{"formula": "OH adsorbed at the a-Al2O3 surface with an F density of 7.2 per nm²", "case": "adsorbed as the whole molecule, 0.90 per square nanometre", "xc": "r2SCAN+rVV10", "remark": "one small patch, and a learned potential made the glass; the surface is metastable, as it has a lower form", "shortest adsorbate–surface O–Al distance [Å]": 1.83, "shortest H···F hydrogen-bond distance (adsorbate O-H donor) [Å]": 1.71, "largest Δr(O–H) upon adsorption [Å]": 0.005}